Computed values

We ran r²SCAN+SOC on triclinic Pd8Al7Ir (P1) (dopants on mutually distant sites) (remark: doubtful: the average over energy may be far from the value at the Fermi level itself, and can even change the other way) and found that its average DOS within approximately ±0.4 eV of the Fermi level is 0.377 states/eV per atom. We ran r²SCAN+SOC on 211 MAX phase Ta2AlC and found that its average DOS within approximately ±0.4 eV of the Fermi level is 0.302 states/eV per atom. When the (1 0 0) face of tetragonal MgPt2Ni (I4/mmm) (3.9 Å slab) is calculated with DFT (PBEsol), the E_vac − E_F is 4.2 eV. When La_{Ga}^0 (site 1 of 3) in tetragonal La2Cu3Ga4Al (P-4m2) (30-atom supercell) is calculated with HSEsol, the average DOS within approximately ±0.4 eV of the Fermi level is 0.344 states/eV per atom. When In_{Al} (5-fold site) in monoclinic Ti2CoCu3Al2 (Pm) (In doping level: 25%) is calculated with r2SCAN meta-GGA, the lattice parameter a is 5.726 Å, the length of lattice vector b is 3.283 Å, the unit cell dimension c is 5.882 Å, the ⟨d⟩ from the doped site to its 5 NNs is 2.657 Å and the per-atom volume change ΔV/V_0 is 3.319 %. When tetragonal Ni2CuAl4 (I4/mmm) is calculated with HSE06 hybrid DFT, the calculated bandgap is 0.0 eV. When monoclinic NbCo (P2/m) is calculated with r2SCAN meta-GGA, the average volume per atom is 14 Å3/atom. We ran DFT (PBEsol) on HfTiCu (I4mm) and found that its C13 is 109.4 GPa, its C33 is 178.1 GPa, its C44 is 79.11 GPa, its Voigt-Reuss-Hill Poisson ratio ν_VRH is 0.306, its longitudinal wave velocity of the polycrystalline aggregate is 4.662 km s⁻¹ and its aggregate shear-wave velocity V_S is 2.465 km s⁻¹. We ran HSE06+D3 on monoclinic NbSe2I2 (C2/m) and found that its lattice parameter a is 7.119 Å, its length of lattice vector b is 11.99 Å, its unit cell dimension c is 7.612 Å, its crystallographic density D_x is 5.499 g/cm³, its average nearest-neighbor distance ⟨d_NN⟩ is 2.613 Å and its cell angle beta (conventional cell) is 110.3 °. We ran DFT (PBEsol) on monoclinic Y3BiTe2 (C2/m) and found that its lattice parameter a is 7.498 Å, its length of lattice vector b is 12.99 Å and its unit cell dimension c is 4.348 Å. When V_{Mn}^0 (site 4 of 5) in tetragonal Mn14FeCo (P4/mmm) (32-atom supercell) is calculated with r2SCAN meta-GGA (remark: doubtful: the cell may not be fully relaxed), the mean radial shift ⟨Δr⟩ of the defect's first neighbours (negative if inward) is -0.056 Å and the largest displacement of a host atom is 0.179 Å. When Hg3STe2 (I-4m2) is calculated with PBE0, the calculated largest energy gap near the Fermi level is 0.859 eV and the calculated energy of the lowest unoccupied state relative to the highest occupied state is 0.859 eV. We ran r²SCAN+SOC on the (1 0 0) face of tetragonal SrMg2AuGa (I4mm) (6.6 Å slab) and found that its E_vac − E_F is 3.3 eV. When the (11-20) face of rhombohedral In2Al3P5 (R3m) (4.0 Å slab) is calculated with PBEsol+D3(BJ), the E_vac − E_VBM is 5.9 eV. We ran r2SCAN meta-GGA on Fe substituting for Pd (site 3 of 4) in HfPd9Zn2 (P4/mmm) (1 in 18) and found that its lattice parameter a is 3.972 Å, its unit cell dimension c is 11.34 Å, its ⟨d⟩ from the doped site to its 12 NNs is 2.703 Å and its per-atom volume change ΔV/V_0 is -0.590 %. When monoclinic MgAg3ZnGa (P2_1/m) is calculated with DFT (PBEsol), the formation energy from the elements is -0.1 eV atom⁻¹. We ran GAM on Y_{Sc} (site 1 of 3) in tetragonal Sc5ZrRh4 (P4/mmm) (1 out of 20) and found that its average DOS within approximately ±0.4 eV of the Fermi level is 0.711 states/eV per atom. When Pt_{Te}^0 (site 2 of 2) in trigonal Pt2Se3Te (P3m1) (36-atom supercell) is calculated with r²SCAN+D3(BJ) (remark: doubtful: the average over energy may be far from the value at the Fermi level itself, and can even change the other way), the average DOS within approximately ±0.4 eV of the Fermi level is 0.241 states/eV per atom. We ran DFT-LDA on the (1 0 0) face of tetragonal FePdP (P4/nmm) (5.4 Å slab) and found that its net magnetic moment μ is 0.6 Bohr magnetons per atom. When tetragonal Y5InTe4 (I4/m) is calculated with PET-OMAD-S (machine-learned potential), the incompressibility is 58 GPa. When tetragonal Pd8Sn (I4/mmm) is calculated with SevenNet-l3i5 (machine-learned potential), the polycrystalline shear modulus in the Voigt-Reuss-Hill approximation is 42.37 GPa, the E_VRH is 116.6 GPa, the C11 is 232.2 GPa, the C12 is 101.0 GPa, the C13 is 140.4 GPa and the C33 is 186.9 GPa. We ran HSE06 hybrid DFT on Ba3HfTi2O9 (Amm2) and found that its calculated largest energy gap near the Fermi level is 4.057 eV and its calculated energy of the lowest unoccupied state relative to the highest occupied state is 4.057 eV. We ran DFT-LDA on V_{Sc}^0 (site 2 of 2) in monoclinic Sc6Sb3AsSe2 (C2/m) (36-atom supercell) and found that its average DOS within approximately ±0.4 eV of the Fermi level is 0.320 states/eV per atom. We ran r²SCAN+rVV10 on tetragonal Mg5RhCu4 (P4/mmm) and found that its average DOS within approximately ±0.4 eV of the Fermi level is 0.292 states/eV per atom. When Zr_{Sc} (next to 5 Cl and 1 Co) in rhombohedral Sc7CoCl12 (R-3) (1 out of 14) is calculated with MACE-MPA-0 (machine-learned potential), the substitutional energy is 1.0 eV. We ran HISS on Ti_{Hf} (site 3 of 3) in tetragonal Hf5In (P4/mmm) (1 out of 20) and found that its average DOS within approximately ±0.4 eV of the Fermi level is 0.650 states/eV per atom. We ran HSE06 hybrid DFT on the (1 1 0) face of tetragonal Co5GeSi4 (P4/m) (13.6 Å slab) and found that its E_vac − E_F is 4.6 eV. When Se_{Cl} (site 1 of 2) in rhombohedral Na2CdSnCl6 (R3) (1 out of 24) is calculated with r²SCAN+D3(BJ)-ATM, the total spin moment per cell is 1 μB and the highest spin magnetic moment among all atomic sites is 0.263 μB. We ran r2SCAN meta-GGA on a nanosheet of Hf2V2S4Te3Se and found that its net magnetic moment μ is 0.2 Bohr magnetons per atom. We ran optB88-vdW on monoclinic TiNi2ZnAl4 (C2/m) and found that its average DOS within approximately ±0.4 eV of the Fermi level is 0.426 states/eV per atom. When Hf_{Pb}^0 in rhombohedral Sc2PbHfO6 (R3) (40-atom host supercell, chemical potentials taken from the elemental phases) is calculated with MACE-MPA-0 (machine-learned potential), the ΔE_f is -4.1 eV. We ran HSE06 hybrid DFT on the (11-20) face of rhombohedral Ru2PtNiAl4 (R-3m) (8.4 Å slab) and found that its E_vac − E_F is 4.9 eV.